Computed values

Within r²SCAN+U, Ruddlesden-Popper Fe<sub>2</sub>O<sub>6</sub>Sr<sub>3</sub> (remark: without scattering by spins) is found to have a κ<sub>L</sub> along a at 600 K (BTE, r2SCAN+U) of 2.92 W/m·K, a b-axis κ<sub>L</sub> at 600 K from the phonon BTE with r2SCAN+U of 2.92 W/m·K, a κ<sub>ph</sub> ∥ c (600 K, BTE, r2SCAN with Hubbard U) of 2.24 W/m·K, a largest principal value of the r2SCAN+U BTE lattice thermal conductivity tensor at 600 K of 2.92 W/m·K and a directionally averaged isotopically pure lattice thermal conductivity κ<sub>lat</sub> at 600 K from the Boltzmann transport equation with r²SCAN+U of 2.69 W/m·K. Ni<sub>4</sub>O<sub>9</sub>Ta<sub>2</sub> in P-3c1 was studied in r²SCAN+U (remark: without scattering by spins), where its κ<sub>L</sub> along a at 600 K (BTE, r2SCAN+U) equals 4.04 W/m·K, its b-axis κ<sub>L</sub> at 600 K from the phonon BTE with r2SCAN+U equals 4.04 W/m·K, its κ<sub>ph</sub> ∥ c (600 K, BTE, r2SCAN with Hubbard U) equals 3.87 W/m·K, its largest principal value of the r2SCAN+U BTE lattice thermal conductivity tensor at 600 K equals 4.04 W/m·K and its directionally averaged isotopically pure lattice thermal conductivity κ<sub>lat</sub> at 600 K from the Boltzmann transport equation with r²SCAN+U equals 4.00 W/m·K. Within r²SCAN+U, Sr3Fe2O5 in Immm (remark: without scattering by spins) is found to have a κ<sub>L</sub> along a at 600 K (BTE, r2SCAN+U) of 2.26 W/m·K, a b-axis κ<sub>L</sub> at 600 K from the phonon BTE with r2SCAN+U of 3.52 W/m·K, a κ<sub>ph</sub> ∥ c (600 K, BTE, r2SCAN with Hubbard U) of 2.88 W/m·K, a largest principal value of the r2SCAN+U BTE lattice thermal conductivity tensor at 600 K of 3.52 W/m·K and a directionally averaged isotopically pure lattice thermal conductivity κ<sub>lat</sub> at 600 K from the Boltzmann transport equation with r²SCAN+U of 2.89 W/m·K.